Calculated properties

RPBE predicts that Ag impurity at the bcc-Mo Σ13(431)[-111] STGB (one solute atom per 1.01 nm²) (remark: the same calculation in r2SCAN missed its lab check) has a segregation energy at the most stable site, relative to a substitutional site in bulk Mo (negative = favorable segregation) of -0.73 eV.